First-principles data

formula  space group  system  method  remark  result
RbSbBrF₃  P-1  -  r²SCAN  -  mean on site force constant (Rb) 31 N/m; mean on site force constant (Sb) 309 N/m; mean on site force constant (Br) 33 N/m; mean on site force constant (F) 112 N/m
TlBa2(OH)7  C2/c  holes  r2SCAN + spin-orbit coupling  The holes are so heavy that they may hop rather than move in bands, which the calculation assumes  Seebeck coefficient at 300 K (doping 1e+18 per cm³) 705 μV/K; Seebeck coefficient at 300 K (doping 1e+19 per cm³) 507 μV/K; Seebeck coefficient at 300 K (doping 1e+20 per cm³) 309 μV/K; Seebeck coefficient at 300 K (doping 1e+21 per cm³) 118 μV/K
lithium zirconium nitride  P-3m1  temperature: 600 K  r²SCAN  -  lattice thermal conductivity within one 100 nm grain (a) 5.7 W/(m K); lattice thermal conductivity within one 100 nm grain (b) 5.7 W/(m K); lattice thermal conductivity within one 100 nm grain (c) 3.1 W/(m K)
HgBeS₂  Cm  -  r²SCAN  signs depend on the cell's orientation  electrons' part of the Pockels coefficient (r42) 1.05 pm/V; electrons' part of the Pockels coefficient (r11) -2.72 pm/V; electrons' part of the Pockels coefficient (r62) 1.26 pm/V; electrons' part of the Pockels coefficient (r31) 1.39 pm/V; electrons' part of the Pockels coefficient (r21) 1.23 pm/V; electrons' part of the Pockels coefficient (r51) -1.19 pm/V
LaYZn₂Ge₂  P6₃/mmc  -  r²SCAN  -  plasma energy 2.3 eV; root mean square Fermi speed 0.51 ×10⁶ m/s; coupling weighted logarithmic mean phonon energy 15 meV; coupling weighted root mean square phonon energy 17 meV; lambda times mean square phonon energy 46 meV²; phonon energy below which half of lambda lies 16 meV
K₂BaTa₂O₇  I4/mmm  temperature: 300 K  r²SCAN  -  lattice thermal conductivity (a) 7.5 W/(m K); lattice thermal conductivity (b) 7.5 W/(m K); lattice thermal conductivity (c) 2.8 W/(m K)
D023-ZrGa3  I4/mmm  -  r²SCAN  -  rms displacement along one axis at 298 K (Zr) 0.063 Å; rms displacement along one axis at 298 K (Ga) 0.090 Å
BaPb₂(CO₃)₂F₂  R-3m  -  r2SCAN+rVV10  without LO-TO splitting  top optical phonon 1444 cm⁻¹